Simulation summary

DFT (PBEsol) predicts that Pt3PdSi4 (Pm) (at the lattice parameters of Pt3NiSi4) has a density of states within about 0.2 eV of the Fermi level of 0.220 states/eV per atom.

DFT (PBEsol) gives Sr2HfMnO6 (P4/mmm) (+2.4% biaxial strain in the (001) plane, other dimensions held) (remark: not the ground state; doubtful) a density of states within about 0.2 eV of the Fermi level of 0.212 states/eV per atom and a spin polarisation near the Fermi level of 85.56 %.

DFT (r2SCAN) gives La2PdCoSi4 (Amm2) (pressure: 16 GPa) a density of states within about 0.2 eV of the Fermi level of 0.301 states/eV per atom.

DFT (PBEsol) predicts that RuRhCo2 (P3m1) (ε_biax = -0.75% in the (0001) plane) has a density of states within about 0.2 eV of the Fermi level of 1.046 states/eV per atom, a mean Fermi velocity of 3.686 10⁵ m/s, a spin polarisation near the Fermi level of -6.34 %, a largest spin moment on one atom of 1.670 μB, an energy relative to the unstrained cell of 2.440 meV/atom and a mean in-plane stress, positive in tension of -4.267 GPa.

DFT (PBE) gives ZrTaSi2 (P21/m) (uniaxially strained by -2.4% along [001]) a density of states within about 0.2 eV of the Fermi level of 0.456 states/eV per atom, an energy relative to the unstrained cell of 5.500 meV/atom and a uniaxial stress, positive in tension of -4.571 GPa.

PW91 predicts that NiRh4Al5 (P4/m) has a density of states within about 0.2 eV of the Fermi level of 0.405 states/eV per atom.

DFT (r2SCAN) gives NiCuAl2 (Imm2) a density of states within about 0.2 eV of the Fermi level of 0.385 states/eV per atom and a mean Fermi velocity of 6.655 10⁵ m/s.

DFT (PBEsol) gives Nb2CSi (Pmmn) a density of states within about 0.2 eV of the Fermi level of 0.554 states/eV per atom.

r2SCAN+rVV10 gives a 2D form of Nb2Mo2S5Se3 (biaxially strained in plane by +2%) a density of states within about 0.2 eV of the Fermi level of 0.468 states/eV per atom.

DFT (LDA) gives RuNi (P4/mmm) a density of states within about 0.2 eV of the Fermi level of 1.316 states/eV per atom and a mean Fermi velocity of 3.877 10⁵ m/s.

LDA (VWN) gives MoN (I4/mmm) a density of states within about 0.2 eV of the Fermi level of 0.466 states/eV per atom and a mean Fermi velocity of 4.765 10⁵ m/s.

Experiment gives Ta (cubic, Im-3m) at ambient pressure a melting point of 2996 °C. DFT (PBEsol) gives bcc Ta (pressure: 12 GPa) a density of states within about 0.2 eV of the Fermi level of 1.235 states/eV per atom, a mean Fermi velocity of 6.539 10⁵ m/s and a melting point of 3769 K.

DFT (LDA) predicts that NiCu3 (Fm-3m) has a density of states within about 0.2 eV of the Fermi level of 0.395 states/eV per atom and a mean Fermi velocity of 6.042 10⁵ m/s.

DFT (r2SCAN) predicts that LaZn2 (Imma) (at 4 GPa) has a density of states within about 0.2 eV of the Fermi level of 0.643 states/eV per atom.

PBEsol+D3(BJ) gives Cu3Zn2Al5 (Cm) (uniaxially strained by +1.2% along [001]) a density of states within about 0.2 eV of the Fermi level of 0.283 states/eV per atom.

DFT (PBE) gives PbSnGe2 (R3m) a density of states within about 0.2 eV of the Fermi level of 0.130 states/eV per atom.

DFT (r2SCAN) predicts that HAuO2 (Pmn21) (remark: doubtful: the cell's symmetry or starting geometry may have kept it from a lower structure) has a density of states within about 0.2 eV of the Fermi level of 0.364 states/eV per atom.

LDA (VWN) gives Pd4Se (P-421c) (+1% biaxial strain in the (001) plane, other dimensions held) a density of states within about 0.2 eV of the Fermi level of 0.494 states/eV per atom.

DFT (PBE) gives CoNiSi4 (P4/mmm) a density of states within about 0.2 eV of the Fermi level of 0.198 states/eV per atom.

Measurements on unstrained VPt3 (phase not stated) find an ordered moment of 1 μB (for V, 1.7 K, atomically ordered). DFT (r2SCAN) predicts that VPt3 (Pm-3m) (at the lattice parameters of FePt3) has a density of states within about 0.2 eV of the Fermi level of 0.899 states/eV per atom, a mean Fermi velocity of 3.168 10⁵ m/s, a spin polarisation near the Fermi level of 61.43 % and a largest spin moment on one atom of 1.602 μB.

WC gives purple plague (AuAl2) a density of states within about 0.2 eV of the Fermi level of 0.301 states/eV per atom and a mean Fermi velocity of 11.05 10⁵ m/s.

DFT (PBEsol) gives KCuNbN2 (P-4m2) a density of states within about 0.2 eV of the Fermi level of 0.519 states/eV per atom.

WC predicts that FeCoB2 (I-4m2) has a density of states within about 0.2 eV of the Fermi level of 0.533 states/eV per atom, a spin polarisation near the Fermi level of -46.32 % and a largest spin moment on one atom of 1.598 μB.

DFT (PBEsol) predicts that Hg3P2 (Pn-3m) has a density of states within about 0.2 eV of the Fermi level of 0.397 states/eV per atom.